DFT results

According to HSE12, Ga$_{3}$In$_{3}$P$_{4}$Sb$_{2}$ (space group Cm) has a theoretical band-gap energy of 1.0 eV.